Calculated properties

SrCuSb2O5 [P-3]
functional: PET-MAD, harmonic, on a structure that the potential relaxed and DFT didn't
lowest Γ-point optical phonon frequency from a machine-learned potential (negative if imaginary): 18 1/cm
ω_max(Γ) (MLIP, no LO-TO splitting): 689 1/cm
phonon ω_min over cell-doubling q (ML potential, < 0 if imaginary): 6 1/cm
imaginary soft-mode frequency from an ML potential (most negative value, 0 if none): 0 1/cm
maximum phonon frequency (machine-learning potential): 690 1/cm
average phonon frequency from a machine-learning interatomic potential: 332 1/cm

Ga3MnAs4 [P-43m]
functional: r2SCAN
mean atomic volume: 23 Å^3/atom

MnW3Zr2 [P6_3/mmc], double counting: fixed, bands: r2scan, kelvin: 600
functional: r2SCAN+DMFT at 600 K with a fixed double counting, paramagnetic
E_g (DMFT, paramagnetic): 0.0 eV
effective mass enhancement from dynamical mean-field theory: 1.24
γ per formula unit (DMFT): 11.5 mJ/(mol K²)
DMFT persistent local moment: 0.52 Bohr magnetons
DMFT instantaneous local magnetic moment: 2.15 Bohr magnetons

BaV2O5(OH) [Pm]
functional: r2SCAN+U
formation energy per atom: -2.4 eV per atom